Calculated properties

CaMg3O4 (calcium magnesium oxide) (space group Pm-3m); GGA-PBE; bulk elastic modulus 133 GPa
Li3Sb (space group Fm-3m), -1.5% uniaxial strain along [111]; GGA-PBEsol; bulk elastic modulus 36 GPa